First-principles data

## Zn4SnO5 [Pca21, no. 29]
r2SCAN+rVV10 results
net spin moment: 0.00 μ_B/atom

## Ni3Pd5Cu4 [P4/mmm, no. 123], double counting: fixed, bands: r2scan, kelvin: 600
r2SCAN+DMFT at 600 K with a fixed double counting, paramagnetic results
computed paramagnetic-phase band gap from dynamical mean-field theory: 0.0 eV